DFT results

Cl5LiPu (space group C2/c)
functional: r2SCAN+U
J_s: 0.22 T

AtLa2NO (space group C2/m)
functional: r2SCAN+rVV10
closest La–O contact distance: 2.31 Å
closest La–N contact distance: 2.36 Å
closest La–At contact distance: 3.66 Å

Mg3PdGa3 (space group C2/m)
functional: DFT (r2SCAN)
real part of the dielectric function at 633 nm: -13
ε″(633 nm): 27

CrI4V (space group P-1)
functional: r2SCAN+U+rVV10
hull distance: 9 meV/atom
density ρ: 5.12 g cm⁻³
ΔE_f with SOC: -0.644 eV per atom

Fe5Mn7Sc (space group Cm)
functional: DFT (r2SCAN)
V_zz(Sc): 0.94 ×10²¹ V/m²
η_Q(Sc): 0.36
absolute value of eQV_zz/h at the scandium nucleus: 4.99 MHz
frequency of the uppermost Sc NQR line: 1.06 MHz

ZnFe(O2)F5 (space group Imma)
functional: r2SCAN+U
F 2p orbital occupancy per atom: 5.7
centre of gravity of the occupied F 2p states with respect to the top of the valence band: -2.78 eV

BeRbScSe3 (space group P2_1/m)
functional: hybrid DFT (HSE06)
calculated electronic band gap: 2.52 eV

N5Nd4Pr (space group I4)
functional: hybrid DFT (HSE06)
remark: 4f levels left out
calculated smallest direct gap: 0.71 eV

Ba13Mg2 (space group P-1)
functional: DFT (r2SCAN)
enthalpy of formation: 0.00 eV per atom

In7MgSr2 (space group P-4m2)
functional: DFT (r2SCAN)
V/N: 28.5 A^3/atom

CrCu3Li4O8 (space group R-3m)
functional: DFT (r2SCAN)
splitting between the top valence band and the next same-spin band: 0.01 eV

RhSc2Si (space group Amm2)
functional: DFT (r2SCAN)
mean Bader effective charge Q_B of Sc: 1.54 e
mean Bader effective charge Q_B of Rh: -1.77 e
mean Bader effective charge Q_B of Si: -1.32 e